DFT results

- Co$_2$Ge$_3$ in No. 15: DFT-r2SCAN elastic constant (C46) -3.7 GPa
- CsK$_2$Au$_3$Bi$_2$ in No. 166: r²SCAN+rVV10 elastic constant (C11) 33.9 GPa, elastic constant (C12) 15.5 GPa, elastic constant (C13) 16.4 GPa, elastic constant (C33) 40.2 GPa, elastic constant (C44) 16.2 GPa, elastic constant (C14) -2.4 GPa